| crystal | system | theory | remark | result |
|---|---|---|---|---|
| surface reaction Al(CH3)2(ads) + MoO2Br2(ads) → Al(CH3)2Br(ads) + MoO2Br(ads) on Mo(111) | - | harmonic transition-state theory on optB88-vdW//rev-vdW-DF2 | the same calculation in rev-vdW-DF2 missed its lab check on barriers; the barrier may be too low, as DFT didn't follow the whole path | 200 °C forward rate constant per site at unit coverages, log10(k/s⁻¹) 6.4; 300 °C forward rate constant per site at unit coverages, log10(k/s⁻¹) 7.4; 400 °C forward rate constant per site at unit coverages, log10(k/s⁻¹) 8.1; log10 of the reverse rate coefficient in s⁻¹ per surface site at 300 °C, for unit coverages of the reacting species 4.0 |
| reaction Ru(EtCp)2* → Ru(EtCp)* + (EtCp)* on Ru(0001) precovered with 0.6 (EtCp) per nm² | 1.59 nm² cell | harmonic transition-state theory on optB88-vdW//rev-vdW-DF2 | the same calculation in rev-vdW-DF2 missed its lab check on clean surfaces' barriers; DFT didn't follow the whole path; may be too fast, as any rise to the separated fragments isn't counted | decadic logarithm of the forward rate coefficient in s⁻¹ at 200 °C -1.0; decadic logarithm of the forward rate coefficient in s⁻¹ at 300 °C 1.4; decadic logarithm of the forward rate coefficient in s⁻¹ at 400 °C 3.1 |
| loss of one H atom from adsorbed CH3C(O)NCH to the Ir(111) surface, leaving CH3C(O)NC* and H* | - | harmonic transition-state theory on rev-vdW-DF2 | this method missed its lab check on barriers; no saddle, as the path falls straight to the products | decadic logarithm of the forward rate coefficient in s⁻¹ at 200 °C 7.8; decadic logarithm of the forward rate coefficient in s⁻¹ at 300 °C 8.7; decadic logarithm of the forward rate coefficient in s⁻¹ at 400 °C 9.4; log10 of the reverse rate coefficient in s⁻¹ per surface site at 300 °C, for unit coverages of the reacting species 4.8 |
| surface reaction MoOCl4* + SiH3* ⟶ MoOCl3* + SiH3Cl* on the Si-terminated tetragonal MoSi2(112) slab | - | harmonic transition-state theory on RPBE//rev-vdW-DF2 | the surface itself rearranges; the path may rise further; only an estimate, as no saddle converged | 200 °C forward rate constant per site at unit coverages, log10(k/s⁻¹) 4.2; 300 °C forward rate constant per site at unit coverages, log10(k/s⁻¹) 5.5; 400 °C forward rate constant per site at unit coverages, log10(k/s⁻¹) 6.3 |
| CH2NH* fragmentation step giving CH2* + NH* on an Rh(111) slab | - | harmonic transition-state theory on RPBE//rev-vdW-DF2 | - | decadic logarithm of the forward rate coefficient in s⁻¹ at 200 °C -0.2; decadic logarithm of the forward rate coefficient in s⁻¹ at 300 °C 2.3; decadic logarithm of the forward rate coefficient in s⁻¹ at 400 °C 4.0; log10 of the reverse rate coefficient in s⁻¹ per surface site at 300 °C, for unit coverages of the reacting species -0.7; log10 of the reactive sticking coefficient at 300 °C -8.9 |
| reaction Ti(CH3)Cl3* + Al* → Ti(CH3)Cl2* + AlCl* on Al-terminated γ-TiAl(110) | - | harmonic transition-state theory on r2SCAN+rVV10//rev-vdW-DF2 | the same calculation in rev-vdW-DF2 missed its lab check on barriers; the slab's lower magnetic state isn't used | 200 °C forward rate constant per site at unit coverages, log10(k/s⁻¹) 10.0; 300 °C forward rate constant per site at unit coverages, log10(k/s⁻¹) 10.5; 400 °C forward rate constant per site at unit coverages, log10(k/s⁻¹) 10.8 |